MgNi₃B₂ in P6₂22, #180 was studied in DFT-r2SCAN, where its ρ equals 6.26 g cm⁻³, its decomposition energy ΔEd (compound minus competing phases) equals -118 meV/atom, its E_coh equals 5.07 eV per atom and its density of states at the Fermi energy equals 0.21 per eV per atom.

Ti₂Co₅Be₃ in R-3m, #166 was studied in DFT-r2SCAN, where its E_f equals -0.3 eV per atom.

Within DFT-PBE, Sr2OsH6 in Fm-3m is found to have an E_f of -0.6 eV per atom.

MgRhPdAs in P4/nmm was studied in the learned potential PET-MAD, at its own relaxed structure and not DFT's, where its MLIP-relaxed volume equals 15.21 Å³ per atom, its ML-potential energy of formation for structures optimised with the same potential equals -0.506 eV per atom and its machine-learned force field energy above the hull of competing phases at MLFF-optimised geometries equals 165 meV/atom.

KPt2Zn2 in P-3m1 was studied in DFT-r2SCAN, where its computed Eg equals 0.0 eV.

Within r2SCAN+rVV10, Ra₇SrO₈ in P4/mmm, #123 is found to have an E_f of -2.6 eV per atom.

Within DFT-r2SCAN, Cs₂KYI₆ in Fm-3m, #225 is found to have a V/N of 51 Å³ per atom.

K₃PrS₃ in R3c, #161 (gap: HSE06, wavelength: 589, thickness: 500) was studied in PBE with independent particles and HSE06's gap, at 589 nm (remark: 4f levels left out), where its real part of the refractive index at 589 nm (provided the direct gap exceeds the photon energy) equals 2.21 and its birefringence at 589 nm (if below the direct band gap) equals 0.173.